Computed values

| Formula | Symmetry | System | Method | Remark | Result |
|---|---|---|---|---|---|
| wurtzite GaN | - | Ni replacing Ga (Ni_Ga), charge 0, spin 3/2, about C3v symmetry, nucleus: Ga with 4 N at 1.94 to 1.96 Å, 3.17 Å from the atom with the most spin, mean of 3 alike, the higher in isotropic coupling's size of 2 such | DFT-HSE06 | - | ⁶⁹Ga quadrupole coupling constant 3.25 MHz; asymmetry parameter η 0.26; ∫(ρ↑ − ρ↓) dV over the atom's Voronoi cell 0.005 electrons; s-projected spin magnetization within the atom's PAW sphere -0.001 electrons; p-orbital spin population in the atom's PAW sphere 0.002 electrons; d-orbital spin population in the atom's PAW sphere 0.003 electrons |
| GaInZnO₄ | R3m | modeled as an ordered structure, oxygen site surrounded by 3 Ga and 1 Zn atoms | DFT-PBEsol | - | smallest eigenvalue of the on-site force-constant matrix of O 5.9 eV/Å²; middle eigenvalue of the on-site force-constant matrix of O 17.6 eV/Å²; maximum principal value of the onsite force-constant tensor Φii of the oxygen atom 17.6 eV/Å² |
| hydrogenated amorphous Si network (H₁₂Si₁₀₈) in which 10% of the atoms are H | - | reaction Si-Si + NH3 → Si-NH2 + H-Si of one molecule with one Si-Si bond, at one 2.48 Å bond picked for a low transition state, with the attacked Si bonded to 1 H and 3 Si, and the leaving Si to 4 Si at angles of 101°, 118° and 126° to the bond | r2SCAN+rVV10 | barely checked against measurements; a learned potential made the glass; some cells of the glass have a lower form; probably about 0.2 eV too low, to judge by coupled cluster on molecules; the highest of 2 saddles | ETS (vs. free gas + empty glass) 0.31 eV |
| the gas-phase reaction InEt3 + H2S → InEt2(SH) + C2H6 | - | - | PBE0-D3(BJ) | not checked against measurements | reaction enthalpy at 298 K -141.1 kJ mol⁻¹; reaction entropy change at 298 K, 1 bar -11 J/(mol K) |